Computed values

amorphous Ga-Zn mixed oxide with a molar Ga-to-Zn ratio of 5:1, Ga atom (bonded to 4 O; 3.46 Å from the defect) at an O vacancy (charge +2; the missing O was bonded to 2 Ga and 1 Zn; nearest metals Ga at 2.1 Å, Ga at 2.5 Å, Zn at 2.6 Å, Ga at 2.9 Å and Ga at 3.3 Å) by r²SCAN (remark: such values missed their lab check; a learned potential made the glass; includes a lasting rearrangement of the glass) -> gallium-71 quadrupolar coupling C_Q -7.6 MHz, asymmetry parameter η of the electric field gradient tensor 0.20